Computed values

1. amorphous-phase InGaZnO₄, Ga atom (bonded to 4 O; 2.80 Å from the defect) at interstitial H (charge +1; as a hydroxyl; nearest metals Zn at 2.3 Å, In at 2.5 Å, In at 2.6 Å, Ga at 2.8 Å and Zn at 3.0 Å): r²SCAN (remark: such values missed their lab check; a learned potential made the glass) quadrupole coupling C_Q of ⁷¹Ga 11.5 MHz, field-gradient asymmetry η 0.38